Simulation summary

According to r2SCAN+rVV10, AsO$_2$ (P$\bar{1}$, no. 2) has a vibrational contribution to the free energy at 50 K of 76 meV/atom, a vibrational contribution to the free energy at 100 K of 75 meV/atom, a vibrational contribution to the free energy at 200 K of 66 meV/atom, a vibrational contribution to the free energy at 298 K of 50 meV/atom, a vibrational contribution to the free energy at 600 K of -31 meV/atom and a vibrational contribution to the free energy at 1000 K of -192 meV/atom. According to HSE06 with spin–orbit coupling, holes in Rb2ZnH4 (Pnma) has a Seebeck coefficient α for a doping density of 1e+18/cm³ at 600 K of 740 μV K⁻¹, a Seebeck coefficient α for a doping density of 1e+19/cm³ at 600 K of 541 μV K⁻¹, a Seebeck coefficient α for a doping density of 1e+20/cm³ at 600 K of 343 μV K⁻¹ and a Seebeck coefficient α for a doping density of 1e+21/cm³ at 600 K of 149 μV K⁻¹. According to r2SCAN with spin–orbit coupling, holes in AgNb3O8 (Ibam) has a Seebeck coefficient α for a doping density of 1e+18/cm³ at 900 K of 813 μV K⁻¹, a Seebeck coefficient α for a doping density of 1e+19/cm³ at 900 K of 615 μV K⁻¹, a Seebeck coefficient α for a doping density of 1e+20/cm³ at 900 K of 416 μV K⁻¹ and a Seebeck coefficient α for a doping density of 1e+21/cm³ at 900 K of 216 μV K⁻¹. According to HSE06 with spin–orbit coupling, holes in Sr$_7$Zr(BO$_3$)$_6$ (R$\bar{3}$, no. 148) (remark: The holes are so heavy that they may hop rather than move in bands, which the calculation assumes) has a peak thermoelectric power factor per relaxation time at 300 K of 7.3 ×10¹⁰ W/(m K² s), a peak thermoelectric power factor per relaxation time at 600 K of 7.8 ×10¹⁰ W/(m K² s) and a peak thermoelectric power factor per relaxation time at 900 K of 7.8 ×10¹⁰ W/(m K² s). At the r2SCAN meta-GGA level, wurtzite GaP (P63mc) shows a temperature coefficient of the conduction band edge at 300 K (fixed lattice) of -0.21 meV/K, a fixed-lattice zero-point renormalisation of the conduction band edge of -36 meV and a phonon-induced CBM shift at T = 300 K in a fixed cell of -78 meV. At the r2SCAN+rVV10 level, IrSbS$_4$ (C2/m, no. 12) shows a r.m.s. amplitude of vibration of sulfur parallel to the a axis at 298 K of 0.090 Å, an RMS atomic displacement (S, b axis, 298 K) of 0.076 Å and a S c-axis RMS displacement at 298 K of 0.079 Å. According to r2SCAN with spin–orbit coupling, electron transport in AgBSe$_2$ (P$\bar{1}$, no. 2) has a Seebeck coefficient α for a doping density of 1e+18/cm³ at 900 K of -576 μV K⁻¹, a Seebeck coefficient α for a doping density of 1e+19/cm³ at 900 K of -386 μV K⁻¹, a Seebeck coefficient α for a doping density of 1e+20/cm³ at 900 K of -202 μV K⁻¹ and a Seebeck coefficient α for a doping density of 1e+21/cm³ at 900 K of -61 μV K⁻¹. At the r2SCAN+U level, ZnCr$_2$O$_4$ (Fd$\bar{3}$m, no. 227) shows a Zn root mean square displacement (1D RMSD) at 0 K of 0.039 Å, a Cr root mean square displacement (1D RMSD) at 0 K of 0.035 Å and an O root mean square displacement (1D RMSD) at 0 K of 0.049 Å. At the r2SCAN meta-GGA level, BaSi$_2$P$_2$ (P4$_2$mc, no. 105) (remark: signs depend on the cell's orientation) shows an electronic EO coefficient r$_{33}$^el of -2.80 pm/V, an electronic EO coefficient r$_{51}$^el of -0.48 pm/V and an electronic EO coefficient r$_{13}$^el of -0.43 pm/V. At the r2SCAN meta-GGA level, Mg2PN3 (Cmc21) shows a centroid of the Mg-projected phonon DOS of 328 cm^-1, a centroid of the P-projected phonon DOS of 568 cm^-1 and a centroid of the N-projected phonon DOS of 610 cm^-1. According to r2SCAN meta-GGA, IrSbP (P21/c) has a computed E$_{gap}$ of 1.1 eV. At the r2SCAN+rVV10 and r2SCAN level, Cs$_2$TeO$_3$ (P321, no. 150) shows a maximum e$_{31}$,f of a clamped film of 0.47 C m⁻² and an energy-harvesting figure of merit FOM_max of 2.9 GPa.